First-principles data

r2SCAN run on Sc3Ir3Ge2Si (P31m), neutral point defect V(Ir), supercell size: 27 atoms finished: DOS within ~0.4 eV of EF = 0.383 states/eV per atom
EAM (force field) run on Pd4Au5 (I4/mmm), (100) surface, d_slab = 8.5 Å finished: E_surf = 1.41 J/m²
r2SCAN run on MgCu5, (110) film, ≈10-Å-thick layer, film plane {311} in the underlying cubic frame, outermost Cu exchanged for Ag finished: workfunction = 4.24 eV
MACE-MPA-0 (machine-learned potential) run on HfRhCoIn (I-4m2), point defect Cu(Rh), 1 of 8 replaced finished: substitutional energy = 1.26 eV
OFR2 run on Hf3Ta2NbC6 (P-1), neutral point defect V(Hf) (site 1 of 2), 24-atom cell, chemical potentials of the pure elements (remark: doubtful: it includes the strain energy of another functional's geometry) finished: energy of formation = 6.60 eV
TM run on NaLi2Nb3Rh3In3 (Imm2) (remark: doubtful: it includes the strain energy of another functional's geometry) finished: energy of mixing ΔE_mix (reference states: LiNbRhIn and NaNbRhIn, both in space group F-43m) = 5.809 meV atom⁻¹
HISS run on Ti2V2C3 (C2/m) finished: DOS within ~0.2 eV of EF = 0.270 states/eV per atom
r2SCAN run on CaNi3CuB (P6/mmm), point defect Zn(Cu), 1 of 6 replaced finished: a-axis lattice constant = 5.068 Å, c-axis length = 6.763 Å, average bond length at the dopant site (6 nearest neighbors) = 2.500 Å, volumetric strain based on volume per atom = 0.452 %